Calculated properties

crystal  symmetry  case  theory  result
Zr₃Nb₂WN₆  Cmmm, No. 65  -  PBE  DOS within ~0.4 eV of EF 0.456 states/eV per atom
ZrTi₂VSi₈  Pmm2, No. 25  -  rSCAN  DOS within ~0.4 eV of EF 0.372 states/eV per atom
Co₅Ag₆Cu  P3m1, No. 156  (101̄0) biaxial strain, ε = -2.4%  r2SCAN  DOS within ~0.4 eV of EF 0.621 states/eV per atom; spin polarization ratio near the Fermi energy -57.90 %; largest local magnetic moment (spin contribution) 2.039 Bohr magnetons
BiNbTe4  P21/m  at 1 GPa  revTPSS  DOS within ~0.4 eV of EF 0.622 states/eV per atom
W₂MoReTe₈  Pm, No. 6  under uniaxial strain of +1.6% in the [100] direction  LDA  DOS within ~0.4 eV of EF 0.380 states/eV per atom
Mo3Nb3Al2C4  P-3m1  -1.5% uniaxial strain along [11-20]  PBE  DOS within ~0.4 eV of EF 0.489 states/eV per atom; strain energy 3.154 meV per atom; applied uniaxial stress (σ > 0 for tension) -5.147 GPa
VPt₂Si₃  Pmc2₁, No. 26  ε_biax = +2.4% in the (001) plane, all other strains zero  PBEsol  DOS within ~0.4 eV of EF 0.387 states/eV per atom; strain energy 20.72 meV per atom; mean biaxial stress (tension positive) 9.371 GPa
Mo₃Si₅C₈  P3m1, No. 156  (101̄0) biaxial strain, ε = +2%  SCAN  DOS within ~0.4 eV of EF 0.375 states/eV per atom
Co2Si-type dinickel germanide  -  (100) biaxial strain, ε = -2%  PBEsol+SOC  DOS within ~0.4 eV of EF 0.453 states/eV per atom
Ba₈Pb₂AsP  Amm2, No. 38  -  PBE  DOS within ~0.4 eV of EF 0.648 states/eV per atom
δ-molybdenum mononitride  P6₃mc, No. 186  (0001) biaxial strain, ε = -2%  rev-vdW-DF2  DOS within ~0.4 eV of EF 0.426 states/eV per atom
W₂TiRuO₈  Pm, No. 6  (001) biaxial strain, ε = +0.5%  PBE  DOS within ~0.4 eV of EF 0.422 states/eV per atom; strain energy 0.507 meV per atom; mean biaxial stress (tension positive) 1.357 GPa